Within LAK, Ti6GaN in R-3 is found to have an E_f of -0.6 eV/atom. Hf1 S2 in P2_1/c was studied in r2SCAN+D3(BJ)-ATM, where its E_f equals -1.8 eV/atom. In2 Ni3 W1 in P4/mmm was studied in DFT (PBEsol), where its E_f equals 0.0 eV/atom. Ca1 F6 Na1 Y1 in P3 was studied in HSE06 hybrid DFT, where its E_f equals -3.9 eV/atom. Ga1 Ge1 La1 Pt2 in I4mm was studied in r2SCAN meta-GGA, where its E_f equals -1.0 eV/atom. Within DFT-LDA, Hg3 S1 Se2 in Cmc2_1 (remark: doubtful: it includes the strain energy of another functional's geometry) is found to have an E_f of -0.2 eV/atom. Within PET-OMat-S (machine-learned potential), Co1 Mg1 Sb1 in F-43m is found to have an E_f of -0.2 eV/atom. Al1 N8 Sc7 in Cmmm was studied in DFT-LDA (remark: doubtful: it includes the strain energy of another functional's geometry), where its E_f equals -2.2 eV/atom. Within rVV10, CoC2N2S2 in C2/m (remark: doubtful) is found to have an E_f of 0.1 eV/atom. In the lab, it shows a formation enthalpy of 101 kJ/mol (298 K). Rb6OTe2 in Fm-3m was studied in MACE-MPA-0 (machine-learned potential), where its E_f equals -1.0 eV/atom. Ba1 O1 Pb1 Sb2 Sr2 in I4mm was studied in HSE06 hybrid DFT, where its E_f equals -1.4 eV/atom. Within r2SCAN meta-GGA, NaAgTl2S2Se2 in C2 is found to have an E_f of -0.5 eV/atom. Cr1 Ir1 Se1 in Cmcm was studied in rVV10, where its E_f equals -0.3 eV/atom. CaCo2Si2N in I4/mmm was studied in DFT (PBEsol), where its E_f equals -0.8 eV/atom. Au2 Cu2 Sb1 Sn1 in I4mm was studied in MS1, where its E_f equals -0.1 eV/atom. Within PET-OMAD-S (machine-learned potential), Sn2Se3S in Fmm2 is found to have an E_f of -0.2 eV/atom. Ca1 F6 Mg1 Rb2 in Fm-3m was studied in SevenNet-l3i5+D3(BJ) (machine-learned potential), where its E_f equals -3.5 eV/atom. Within DFT (PBEsol), Ag1 La1 Ni1 Zn1 in R3m is found to have an E_f of -0.2 eV/atom. Within PET-OMat-S+D3(BJ) (machine-learned potential), Bi1 K1 S2 in R3m is found to have an E_f of -0.9 eV/atom. Bi2 O1 Sr4 in I4/mmm was studied in HSE06 hybrid DFT, where its E_f equals -1.6 eV/atom. Within r2SCAN+rVV10, Mn1 Ni2 Sc2 Sn1 in P-3m1 is found to have an E_f of -0.5 eV/atom. B2 Ge1 O3 S3 Zr1 in P1 was studied in MACE-MPA-0 (machine-learned potential), where its E_f equals -1.6 eV/atom. Within r2SCAN-L, B4 Mn3 in Immm is found to have an E_f of -0.4 eV/atom. Experiment gives it a formation enthalpy of -236.4 kJ/mol, or -0.35 eV/atom (orthorhombic, 298 K). Al1 Pd3 in I4/mmm was studied in rev-vdW-DF2 (remark: doubtful: it includes the strain energy of another functional's geometry), where its E_f equals -0.6 eV/atom.